Simulation summary

InGaZnO₄ (amorphous, quench rate = 3 K/ps), In atom (bonded to 6 O; 3.63 Å from the defect) at an O vacancy holding two H (charge 0; as two H on metals; the missing O was bonded to 1 In, 1 Ga and 2 Zn; nearest metals Ga at 1.9 Å, Zn at 2.2 Å, In at 2.4 Å, Zn at 2.5 Å and Ga at 3.5 Å) by LAK on r2SCAN geometries (remark: such values missed their lab check, which had only other elements; a learned potential made the glass) => quadrupole coupling C_Q of ¹¹⁵In -150 MHz